Calculated properties

formula  method  remark  bond dissociation enthalpy at 298 K [kJ/mol]
gas-phase reaction Zr(CH2tBu)Cl3 → ZrCl3 + CH2tBu  CCSD(T)//PBE0-D3(BJ)  not checked against measurements  284.1